{"formula": "the aqueous equilibrium [VO2(OH)2]⁻ + Cl⁻ + H⁺ ⇌ [VO2Cl(OH)]⁻ + H2O", "xc": "PBE0-D3(BJ)/SMD//B3LYP-D4 with no outer waters and a literature proton hydration energy", "remark": "not checked against measurements, and ωB97M-V/SMD's mean absolute error on binding constants is 8.1 log units", "log10 of the equilibrium constant at 25 °C": 10.1}
{"formula": "proton-assisted ligand exchange of aqueous [Ge(OH)4] with Cl⁻ ([Ge(OH)4] + Cl⁻ + H⁺ ⇌ [GeCl(OH)3] + H2O)", "xc": "r2SCAN-D4/SMD//B3LYP-D4 with no outer waters and a literature proton hydration energy", "remark": "not checked against measurements, and ωB97M-V/SMD's mean absolute error on binding constants is 8.1 log units", "log10 of the equilibrium constant at 25 °C": 4.9}
{"formula": "proton-assisted ligand exchange of aqueous [CrO2(OH)2] with Cl⁻ ([CrO2(OH)2] + Cl⁻ + H⁺ ⇌ [CrO2Cl(OH)] + H2O)", "xc": "DLPNO-CCSD(T)/CBS//B3LYP-D4 plus ωB97M-V/SMD solvation with no outer waters and a literature proton hydration energy", "remark": "not checked against measurements, and ωB97M-V/SMD's mean absolute error on binding constants is 8.1 log units; a large T1 diagnostic", "log10 of the equilibrium constant at 25 °C": 6.8}
{"formula": "the aqueous equilibrium [MoF3(OH)(H2O)2] + HF ⇌ [MoF4(H2O)2] + H2O", "xc": "LC-ωPBE-D3(BJ)/SMD//B3LYP-D4 with no outer waters", "remark": "not checked against measurements, and ωB97M-V/SMD's mean absolute error on binding constants is 8.1 log units; a structure keeps a stray imaginary mode", "log10 of the equilibrium constant at 25 °C": 4.8}
{"formula": "aqueous equilibrium [Sb(OH)4]⁻ + C2H2O4 ⇌ [Sb(C2O4)(OH)2]⁻ + 2 H2O", "case": "ligand, in any protonation state: oxalate", "xc": "ωB97M-V/C-PCM//B3LYP-D4 with no outer waters", "remark": "not checked against measurements, and ωB97M-V/SMD's mean absolute error on binding constants is 8.1 log units", "log10 of the equilibrium constant at 25 °C": 18.7}
{"formula": "aqueous-phase ligand exchange between [Ta(O2)(OH)3(H2O)2] and H2O2 yielding [Ta(O2)2(OH)(H2O)3] + H2O", "case": "ligand, in any protonation state: peroxide", "xc": "PBE0-D3(BJ)/SMD//B3LYP-D4 with no outer waters", "remark": "not checked against measurements, and ωB97M-V/SMD's mean absolute error on binding constants is 8.1 log units", "log10 of the equilibrium constant at 25 °C": -0.9}
{"formula": "Ti(OH)4(H2O)2 + C2H6O2 = Ti(C2H5O2)(OH)3 + 3 H2O (aqueous)", "case": "ligand, in any protonation state: ethylene glycol", "xc": "r2SCAN-D4/SMD//B3LYP-D4 with no outer waters", "remark": "not checked against measurements, and ωB97M-V/SMD's mean absolute error on binding constants is 8.1 log units", "log10 of the equilibrium constant at 25 °C": 4.7}
{"formula": "H⁺-consuming complexation of aqueous [Ti(OH)4(H2O)2] by CH3O3S⁻ yielding [Ti(CH3O3S)(OH)3(H2O)2] and H2O", "case": "ligand, in any protonation state: methanesulfonate", "xc": "LC-ωPBE-D3(BJ)/SMD//B3LYP-D4 with no outer waters and a literature proton hydration energy", "remark": "not checked against measurements, and ωB97M-V/SMD's mean absolute error on binding constants is 8.1 log units", "log10 of the equilibrium constant at 25 °C": 7.9}
{"formula": "TaO(OH)3(H2O)2 + C6H5NO2 = TaO(C6H4NO2)(OH)2(H2O) + 2 H2O (aqueous)", "case": "ligand, in any protonation state: picolinate", "xc": "PBE0-D3(BJ)/SMD//B3LYP-D4 with no outer waters", "remark": "not checked against measurements, and ωB97M-V/SMD's mean absolute error on binding constants is 8.1 log units", "log10 of the equilibrium constant at 25 °C": 8.2}
{"formula": "the aqueous equilibrium [Ti(OH)4(H2O)2] + C4H6O4 ⇌ [Ti(C4H5O4)(OH)3(H2O)] + 2 H2O", "case": "ligand, in any protonation state: succinate", "xc": "r2SCAN-D4/SMD//B3LYP-D4 with 12 explicit outer waters", "remark": "not checked against measurements, and ωB97M-V/SMD's mean absolute error on binding constants is 1.8 log units", "log10 of the equilibrium constant at 25 °C": 5.4}
{"formula": "the aqueous equilibrium [WO3(OH)]⁻ + H3PO4 + H2O ⇌ [WO2(HPO4)(OH)(H2O)2]⁻", "case": "ligand, in any protonation state: phosphate", "xc": "ωB97M-V/SMD//B3LYP-D4 with 12 explicit outer waters", "remark": "not checked against measurements, and ωB97M-V/SMD's mean absolute error on binding constants is 1.8 log units", "log10 of the equilibrium constant at 25 °C": 6.6, "standard Gibbs energy of reaction at 25 °C [kJ/mol]": -37.9}
{"formula": "aqueous-phase ligand exchange between [Hf(OH)4(H2O)2] and C2H2O4 yielding [Hf(C2O4)(OH)2(H2O)3] + H2O", "case": "ligand, in any protonation state: oxalate", "xc": "PBE0-D3(BJ)/SMD//B3LYP-D4 with 12 explicit outer waters", "remark": "not checked against measurements, and ωB97M-V/SMD's mean absolute error on binding constants is 1.8 log units", "log10 of the equilibrium constant at 25 °C": 14.7}
{"formula": "complexation equilibrium [HfF(OH)(H2O)5]²⁺ + HF ⇄ [HfF2(H2O)6]²⁺ in water", "xc": "PBE0-D3(BJ)/SMD//B3LYP-D4 with 12 explicit outer waters", "remark": "not checked against measurements, and ωB97M-V/SMD's mean absolute error on binding constants is 1.8 log units", "log10 of the equilibrium constant at 25 °C": 0.8}
{"formula": "reaction of [MoO4]²⁻ with H4SiO4 in water to give [MoO3(H2SiO4)]²⁻ and H2O", "case": "ligand, in any protonation state: silicate", "xc": "ωB97M-V/C-PCM//B3LYP-D4 with no outer waters", "remark": "not checked against measurements, and ωB97M-V/SMD's mean absolute error on binding constants is 8.1 log units", "log10 of the equilibrium constant at 25 °C": -2.0}
{"formula": "reaction [MoF6(OH)]⁻ + HF ⇌ [MoF7]⁻ + H2O in aqueous solution", "xc": "ωB97M-V/SMD//B3LYP-D4 with no outer waters", "remark": "not checked against measurements, and ωB97M-V/SMD's mean absolute error on binding constants is 8.1 log units", "log10 of the equilibrium constant at 25 °C": 0.6, "standard Gibbs energy of reaction at 25 °C [kJ/mol]": -3.7}
{"formula": "aqueous equilibrium [AsO2(OH)2]⁻ + H3PO4 ⇌ [As(HPO4)(OH)4]⁻", "case": "ligand, in any protonation state: phosphate", "xc": "r2SCAN-D4/SMD//B3LYP-D4 with no outer waters", "remark": "not checked against measurements, and ωB97M-V/SMD's mean absolute error on binding constants is 8.1 log units", "log10 of the equilibrium constant at 25 °C": 2.5}
{"formula": "H⁺-consuming complexation of aqueous [Hf(OH)4(H2O)2] by HCO3⁻ yielding [Hf(CO3)(OH)2(H2O)3] and H2O", "case": "ligand, in any protonation state: carbonate", "xc": "ωB97M-V/SMD//B3LYP-D4 with no outer waters and a literature proton hydration energy", "remark": "not checked against measurements, and ωB97M-V/SMD's mean absolute error on binding constants is 8.1 log units", "log10 of the equilibrium constant at 25 °C": 9.5, "standard Gibbs energy of reaction at 25 °C [kJ/mol]": -54.2}
{"formula": "the aqueous equilibrium [Ti(OH)4(H2O)2] + HNO2 ⇌ [Ti(NO2)(OH)3(H2O)] + 2 H2O", "case": "ligand, in any protonation state: nitrite", "xc": "ωB97M-V/SMD//B3LYP-D4 with 12 explicit outer waters plus a DLPNO-CCSD(T) correction found without them", "remark": "not checked against measurements, and ωB97M-V/SMD's mean absolute error on binding constants is 1.8 log units", "log10 of the equilibrium constant at 25 °C": 6.1}
{"formula": "aqueous equilibrium [MoO3(H3SiO4)]⁻ + H4SiO4 ⇌ [MoO2(H3SiO4)2(OH)]⁻", "case": "ligand, in any protonation state: silicate", "xc": "DLPNO-CCSD(T)/CBS//B3LYP-D4 plus ωB97M-V/SMD solvation with no outer waters", "remark": "not checked against measurements, and ωB97M-V/SMD's mean absolute error on binding constants is 8.1 log units", "log10 of the equilibrium constant at 25 °C": -7.2}
{"formula": "Hf(OH)4(H2O)2 + C6H6O2 = Hf(C6H4O2)(OH)2(H2O)2 + 2 H2O (aqueous)", "case": "ligand, in any protonation state: catecholate", "xc": "ωB97M-V/SMD//B3LYP-D4 with no outer waters", "remark": "not checked against measurements, and ωB97M-V/SMD's mean absolute error on binding constants is 8.1 log units", "log10 of the equilibrium constant at 25 °C": 5.6, "standard Gibbs energy of reaction at 25 °C [kJ/mol]": -32.2}
{"formula": "[SiO2(OH)2]²⁻(aq) + C3H4O4(aq) ⇌ [Si(C3H2O4)(OH)4]²⁻(aq)", "case": "ligand, in any protonation state: malonate", "xc": "ωB97M-V/SMD//B3LYP-D4 with no outer waters", "remark": "not checked against measurements, and ωB97M-V/SMD's mean absolute error on binding constants is 8.1 log units", "log10 of the equilibrium constant at 25 °C": 20.5, "standard Gibbs energy of reaction at 25 °C [kJ/mol]": -117.0}
{"formula": "reaction [TaO(OH)4(H2O)]⁻ + H2O2 ⇌ [Ta(O2)(OH)4(H2O)]⁻ + H2O in aqueous solution", "case": "ligand, in any protonation state: peroxide", "xc": "ωB97M-V/C-PCM//B3LYP-D4 with no outer waters", "remark": "not checked against measurements, and ωB97M-V/SMD's mean absolute error on binding constants is 8.1 log units", "log10 of the equilibrium constant at 25 °C": 5.9}
{"formula": "the aqueous equilibrium [WOF5(OH)]²⁻ + HF ⇌ [WOF6]²⁻ + H2O", "xc": "ωB97M-V/SMD//B3LYP-D4 with 12 explicit outer waters plus a DLPNO-CCSD(T) correction found without them", "remark": "not checked against measurements, and ωB97M-V/SMD's mean absolute error on binding constants is 1.8 log units", "log10 of the equilibrium constant at 25 °C": 2.9}
{"formula": "aqueous-phase ligand exchange between [Si(OH)4] and C9H7NO yielding [Si(C9H6NO)(OH)3] + H2O", "case": "ligand, in any protonation state: 8-hydroxyquinolinate", "xc": "PBE0-D3(BJ)/SMD//B3LYP-D4 with 12 explicit outer waters", "remark": "not checked against measurements, and ωB97M-V/SMD's mean absolute error on binding constants is 1.8 log units", "log10 of the equilibrium constant at 25 °C": -3.4}
{"formula": "NbO(OH)3(H2O)2 + C2H8O7P2 = NbO(C2H6O7P2)(OH)(H2O)2 + 2 H2O (aqueous)", "case": "ligand, in any protonation state: 1-hydroxyethane-1,1-diphosphonate", "xc": "r2SCAN-D4/SMD//B3LYP-D4 with no outer waters", "remark": "not checked against measurements, and ωB97M-V/SMD's mean absolute error on binding constants is 8.1 log units", "log10 of the equilibrium constant at 25 °C": 12.4}
{"formula": "reaction [Sb(OH)4]⁻ + Cl⁻ + H⁺ ⇌ [SbCl(OH)3]⁻ + H2O in aqueous solution", "xc": "LC-ωPBE-D3(BJ)/SMD//B3LYP-D4 with no outer waters and a literature proton hydration energy", "remark": "not checked against measurements, and ωB97M-V/SMD's mean absolute error on binding constants is 8.1 log units", "log10 of the equilibrium constant at 25 °C": 20.0}
{"formula": "reaction [VO2(OH)2]⁻ + C2H4O2 ⇌ [VO2(C2H3O2)(OH)]⁻ + H2O in aqueous solution", "case": "ligand, in any protonation state: acetate", "xc": "ωB97M-V/SMD//B3LYP-D4 with no outer waters", "remark": "not checked against measurements, and ωB97M-V/SMD's mean absolute error on binding constants is 8.1 log units", "log10 of the equilibrium constant at 25 °C": 0.0, "standard Gibbs energy of reaction at 25 °C [kJ/mol]": 0.2}
{"formula": "the aqueous equilibrium [MoO3(OH)]⁻ + C2H2O4 ⇌ [MoO2(C2O4)(OH)(H2O)]⁻", "case": "ligand, in any protonation state: oxalate", "xc": "ωB97M-V/SMD//B3LYP-D4 with 12 explicit outer waters", "remark": "not checked against measurements, and ωB97M-V/SMD's mean absolute error on binding constants is 1.8 log units", "log10 of the equilibrium constant at 25 °C": 6.3, "standard Gibbs energy of reaction at 25 °C [kJ/mol]": -35.8}
{"formula": "exchange equilibrium [PtCl2(OH)4]^2- + Cl^- + H^+ <=> [PtCl3(OH)3]^2- + H2O in aqueous medium", "xc": "ωB97M-V/C-PCM//B3LYP-D4 with no outer waters and a literature proton hydration energy", "remark": "not checked against measurements, and ωB97M-V/SMD's mean absolute error on binding constants is 8.1 log units", "log10 of the equilibrium constant at 25 °C": 11.0}
{"formula": "reaction of [MoO3(C2H4NO2)(OH)]²⁻ with C2H5NO2 in water to give [MoO3(C2H4NO2)2]²⁻ and H2O", "case": "ligand, in any protonation state: glycinate", "xc": "PBE0-D3(BJ)/SMD//B3LYP-D4 with no outer waters", "remark": "not checked against measurements, and ωB97M-V/SMD's mean absolute error on binding constants is 8.1 log units", "log10 of the equilibrium constant at 25 °C": 3.1}
{"formula": "the aqueous equilibrium [Hf(OH)4(H2O)2] + H2O2 ⇌ [Hf(HO2)(OH)3(H2O)2] + H2O", "case": "ligand, in any protonation state: peroxide", "xc": "r2SCAN-D4/SMD//B3LYP-D4 with 12 explicit outer waters", "remark": "not checked against measurements, and ωB97M-V/SMD's mean absolute error on binding constants is 1.8 log units", "log10 of the equilibrium constant at 25 °C": 5.4}
{"formula": "aqueous-phase ligand exchange between [NbO(OH)3(H2O)2] and NH2OH yielding [NbO(NH2OH)(OH)3(H2O)] + H2O", "case": "ligand, in any protonation state: hydroxylamine", "xc": "DLPNO-CCSD(T)/CBS//B3LYP-D4 plus ωB97M-V/SMD solvation with no outer waters", "remark": "not checked against measurements, and ωB97M-V/SMD's mean absolute error on binding constants is 8.1 log units", "log10 of the equilibrium constant at 25 °C": 2.7}